Calculated properties

* PbSnO2 (space group P4/nmm), sheet, layer count 4: PBE0@PBE electron affinity (EA) 3.4 eV
* trirutile MgTa2O6, (001) surface plane, 13.8 Å slab: DFT (LDA) electron affinity (EA) 5.0 eV
* GaS (space group R-3m), sheet, 1 layer: PBE+D3(BJ) electron affinity (EA) 3.7 eV
* InGaNAs (space group P3m1), (11-20) surface plane, 7.2 Å slab: RPBE electron affinity (EA) 4.2 eV
* Ga2AlSb3 (space group Imm2), (100) surface plane, 4.3 Å slab: DFT (r2SCAN) electron affinity (EA) 3.8 eV
* CrOCl, sheet: DFT (LDA) electron affinity (EA) 5.2 eV
* zinc blende SiC, (110) surface plane, 9.2-Å-thick slab passivated with hydrogen: r2SCAN+D3(BJ) electron affinity (EA) 2.9 eV
* HfZrO4 (space group P21/m), (010) surface, 5.4 Å film: DFT-PBEsol electron affinity (EA) 2.3 eV